DFT results

K$_{3}$Y$_{3}$ZrS$_{8}$ (R-3m)
functional: r2SCAN+rVV10
mean Bader basin volume (K): 21.1 Å³
mean Bader basin volume (Y): 14.4 Å³
mean Bader basin volume (Zr): 12.6 Å³
mean Bader basin volume (S): 33.4 Å³

Sc$_{2}$Ir$_{5}$Si$_{3}$ (Cmc2$_{1}$)
functional: r2SCAN
mean Bader charge (Sc): 1.65 e
mean Bader charge (Ir): -1.36 e
mean Bader charge (Si): 1.16 e

Cs$_{3}$(NH$_{3}$)$_{4}$H$_{3}$ (I-43d)
functional: r2SCAN shifted to the HSE06 gap
refractive index at long wavelengths: 1.65
electronic permittivity: 2.72
refractive index at 589 nm: 1.68
Abbe number: 30
onset of direct absorption at 1 per μm: 5.23 eV
computed onset above band gap: 0.00 eV

TiRhPtZn (I-4m2)
functional: r2SCAN
elastic constant (C11): 281 GPa
elastic constant (C12): 173 GPa
elastic constant (C13): 178 GPa
elastic constant (C33): 284 GPa
elastic constant (C44): 108 GPa
elastic constant (C66): 144 GPa

antiperovskite Co$_{3}$InN
functional: r2SCAN
permittivity at 633 nm (ε1): 3.7
permittivity at 633 nm (ε2): 20

Ta$_{6}$CrGa$_{2}$ (P-62m)
functional: r2SCAN
mean Bader basin volume (Ta): 16.8 Å³
mean Bader basin volume (Cr): 14.2 Å³
mean Bader basin volume (Ga): 17.5 Å³

RbAuPuS$_{3}$ (Cmcm)
functional: r2SCAN+rVV10 shifted to the HSE06 gap
refractive index at 589 nm (along a): 2.64
refractive index at 589 nm (along b): 2.49
refractive index at 589 nm (along c): 2.72

MgInMoF$_{6}$ (P-31c)
functional: r2SCAN+U
volume: 16.9 Å³/atom

Mg4In7Al (P-3m1)
functional: r2SCAN
remark: metallic, and in good metals electrons carry most of the heat
bulk over shear modulus: 3.71
longitudinal sound speed: 3.40 km/s
transverse sound speed: 1.51 km/s
mean sound speed: 1.71 km/s
Debye temperature: 178 K
minimum lattice thermal conductivity: 0.44 W/(m K)

Ba4CaTi5O15 (P4/mmm)
functional: r2SCAN with spin–orbit coupling
valence spin splitting: 0.00 meV
valence spin splitting coefficient α: 0.00 eV Å
conduction spin splitting: 0.00 meV
conduction spin splitting coefficient α: 0.00 eV Å

Li$_{2}$PbThSe$_{4}$ (P2/m)
functional: r2SCAN+rVV10
mean Bader basin volume (Li): 4.2 Å³
mean Bader basin volume (Pb): 24.5 Å³
mean Bader basin volume (Th): 22.0 Å³
mean Bader basin volume (Se): 36.4 Å³

Sr3ZnSn2 (Pnma)
functional: r2SCAN
formation energy: -0.65 eV/atom